Calculated properties

* Ba3 Pd1 Sr6 (space group P-1, No. 2): r²SCAN ΔHf -0.16 eV per atom
* Ir1 S1 Sb1 (space group Pca21, No. 29): vdW-DF3-opt2 ΔHf -0.50 eV per atom
* ZnBe2S3 (space group P-4m2): HSE06 ΔHf -1.09 eV per atom
* Ni2 O3 (space group R-3, No. 148): r²SCAN ΔHf -1.09 eV per atom [measured: Ni2 O3 (phase not stated): formation enthalpy = -489.5 kJ/mol]
* Cl4 H5 P1 (space group C2/m, No. 12): r²SCAN+D4 ΔHf -0.49 eV per atom
* L12 LaPb3 (space group Pm-3m, No. 221): GGA-PBE ΔHf -0.44 eV per atom [measured: formation enthalpy = -206 kJ/mol, or -0.533 eV/atom (AuCu3 type, 298 K, calorimetry)]
* Cr1 Pd1 S2 (space group R-3m, No. 166): r²SCAN ΔHf -0.65 eV per atom
* TaOs2 (space group Pnma): GGA-PBE ΔHf -0.18 eV per atom
* N2 Ta1 Ti1 (space group P63/mmc, No. 194): GGA-PBE ΔHf -1.38 eV per atom
* Cd1 Sn1 Sr1 (space group P-62m, No. 189): r²SCAN ΔHf -0.60 eV per atom
* Os3 Si1 V2 (space group I4/mmm, No. 139): r²SCAN ΔHf -0.40 eV per atom
* thiospinel Lu2FeS4: r²SCAN ΔHf -1.77 eV per atom
* USbS (space group I4/mmm): GGA-PBE ΔHf -0.88 eV per atom
* T′-La2PdO4 (space group I4/mmm, No. 139): HSE06 ΔHf -2.69 eV per atom
* K1 Pt2 Sn2 (space group R-3m, No. 166): rev-vdW-DF2 ΔHf -0.28 eV per atom
* Cs3MnBr5 (space group I4/mcm): r²SCAN+U ΔHf -1.82 eV per atom
* FeBr2·2H2O (space group Cm, No. 8): r²SCAN+U+rVV10 ΔHf -0.98 eV per atom
* Ag3 F13 (space group P-1, No. 2): GGA-PBE ΔHf -0.71 eV per atom
* ordered Rb0.6Na0.4LuO2 (space group R-3m, No. 166): r²SCAN ΔHf -2.99 eV per atom
* alpha-SrCN2 (space group Pnma, No. 62): r²SCAN ΔHf -0.98 eV per atom [measured: SrCN2 (phase not stated): formation enthalpy = -72.5 kcal/mol (298 K)]
* Be1 Cs1 F3 (space group Pnma, No. 62): r²SCAN ΔHf -3.38 eV per atom
* Ag3 F8 Na4 (space group Cmmm, No. 65): r²SCAN ΔHf -2.12 eV per atom
* Au1 Li1 O2 (space group Pmna, No. 53): GGA-PBE ΔHf -0.92 eV per atom
* Cu1 F20 Sb2 Xe4 (space group I-4, No. 82): r²SCAN+rVV10 ΔHf -1.64 eV per atom
* Ac1 Al1 F6 (space group R-3, No. 148): r²SCAN+rVV10 ΔHf -4.28 eV per atom
* Cr2 O6 Ti1 (space group P42/mnm, No. 136): GGA-PBE ΔHf -2.23 eV per atom
* Mn1 O3 V1 (space group R-3, No. 148): r²SCAN+rVV10 ΔHf -2.45 eV per atom
* monoclinic CoAs2: r²SCAN ΔHf -0.27 eV per atom [measured: formation enthalpy = -92.1 kJ/mol]
* Mn1 O3 Pb1 (space group P2/c, No. 13): r²SCAN+rVV10 ΔHf -1.66 eV per atom
* Ac2 Ba1 O8 Si2 (space group R-3m, No. 166): GGA-PBE ΔHf -3.14 eV per atom
* Cs3(OH)3·2H2O (space group Amm2, No. 38): r²SCAN ΔHf -1.31 eV per atom
* half-Heusler HfCoSb (space group F-43m, No. 216): r²SCAN ΔHf -0.69 eV per atom